Crystal	Space group	System	Functional	Remark	Result	expt.
Se2O	C2	-	rVV10	doubtful: it relaxed to a cell whose proportions differ from the given one's by over 8%	formation energy -0.22 eV per atom	-
BiSbTe$_3$	Cm	-	r²SCAN+rVV10	-	electron effective mass 0.11 electron masses	-
Ni6BiSb	Cmmm	-	DFT-HSE06	doubtful: it relaxed to a cell whose proportions differ from the given one's by over 8%	calculated band gap 0.00 eV	-
indium gallium oxide (InGaO$_3$)	R3c	-0.75% isotropic strain within the (0001) plane	DFT-r2SCAN	-	lowest optical phonon at the zone centre (negative if imaginary) 140.7 cm⁻¹; mean lattice thermal conductivity at 300 K 11.88 W/(m K); lattice thermal conductivity across the c axis at 300 K 11.66 W/(m K); lattice thermal conductivity along the c axis at 300 K 12.30 W/(m K); mean lattice thermal conductivity at 300 K with a single isotope of each element 11.91 W/(m K)	-
ZnCo2Ga	Fm-3m	-	AM05	-	volume 11.3 Å³ per atom	-
LuZrCu2Ga2	P-6m2, hexagonal	-	PET-MAD-S 1.6 (machine-learned potential)	-	volume 17.2 Å³ per atom	-
Rb2AuH	R-3m	-	DFT-PBEsol	-	volume 32.7 Å³ per atom	-
W-Al compound WAl$_5$	R32	-	DFT-r2SCAN	-	lattice constant a 4.893 Å; lattice constant c 13.13 Å; density 5.835 g/cm³; mean distance to the nearest neighbour 2.712 Å	WAl5 (δ, hexagonal, P63): density = 5.71 g/cm³ (X-ray)
CaMgAsI	R-3m	-	PET-OMat-S+D3(BJ) (machine-learned potential)	-	lowest optical phonon at the zone centre (negative if imaginary) 40.74 cm⁻¹	-
zinc aluminum chloride (ZnAlCl$_4$)	P$\bar{1}$	-	DFT (LDA)	doubtful	hole mass (harmonic mean over directions) 3.901 m_e	-
V$_3$NbCN$_3$	P3m1	-	DFT-PBEsol	-	volume 9.1 Å³ per atom	-
CsNaS	P-6m2	-	SCAN	-	formation energy -1.23 eV per atom	-